Calculated properties

CH3NC(CH3)(O)NCH3 adsorbed on Ru(10-11); rev-vdW-DF2; net Bader charge on the adsorbate -1.06 e; work function change on adsorption (one adsorbate per 0.93 nm²) -1.32 eV; highest harmonic wavenumber of the adsorbate 3051 cm-1
amorphous In-Ga-Zn-O (In:Ga:Zn = 2:1:1), Ga atom (bonded to 4 O; 3.85 Å from the defect) at interstitial H (charge +1; as a hydroxyl; nearest metals Ga at 2.5 Å, In at 2.7 Å, In at 3.0 Å, In at 3.3 Å and Zn at 3.5 Å); DFT-r2SCAN (remark: not checked against measurements; a learned potential made the glass; without the cell's charged background, about 0.2 eV higher per unit of positive charge; with the core hole its sign may differ); initial-state Ga 1s binding-energy shift (relative to its element's mean in the defect-free film) 0.02 eV; initial-state Ga 1s binding-energy shift (relative to the same atom without the defect) 0.05 eV
wurtzite AlN in P63mc, interstitial Al, charge 0, spin 1/2, about Cs symmetry, nucleus: Al with 4 N at 1.87 to 1.91 Å, 2.83 Å from the atom with the most spin; DFT-HSE06 (remark: the isotropic part lacks core polarization); isotropic ²⁷Al hyperfine coupling a 18.1 MHz; axial ²⁷Al hyperfine coupling b (A∥ = a + 2b) 1.08 MHz
gas-phase bond fission of HCHO yielding CH2 + O; ωB97M-V//ωB97X-D3(BJ) (remark: not checked against measurements); bond dissociation energy at 0 K 7.70 eV
a free-standing (100) film of 8 cation layers cut from tetragonal (P42/nmc) ZrO2, indexed on a 3.6 × 3.6 × 5.2 Å cell, with 1 HCl taken up on each face per 37 Å² cell; r2SCAN on r2SCAN+rVV10 geometries (remark: not checked against measurements; rough, as the bare film leaves this phase); energy change from the bare film (per HCl taken up, negative if favorable) -1.802 eV
cubic Laves phase Al2La in Fd-3m, r2SCAN structure; DFT-PBEsol; ballistic conductance per area (across the (001) plane) 0.476 ×10¹⁵ S/m²; ballistic conductance per area (across the (110) plane) 0.466 ×10¹⁵ S/m²; ballistic conductance per area (across the (111) plane) 0.476 ×10¹⁵ S/m²
monoclinic P21/c ZrO2 doped with 25% Ge on the cation sites, stress-free, one quasi-random Zr24Ge8O64 cell; DFT (LDA) (remark: not checked against measurements; the monoclinic phase is strongly distorted); calculated band gap (counting any defect levels) 3.27 eV
L10 PtZn in P4/mmm, r2SCAN structure; PBEsol + Boltzmann transport with a constant relaxation time (remark: the same calculation in r2SCAN missed its lab check on Hall coefficients for a constant mean free path); ordinary weak-field Hall coefficient at 295 K (negative if electron-like) (field along a) -0.158 ×10⁻¹⁰ m³/C; ordinary weak-field Hall coefficient at 295 K (negative if electron-like) (field along c) 1.66 ×10⁻¹⁰ m³/C; ordinary weak-field Hall coefficient at 295 K (negative if electron-like) (averaged over directions) 0.448 ×10⁻¹⁰ m³/C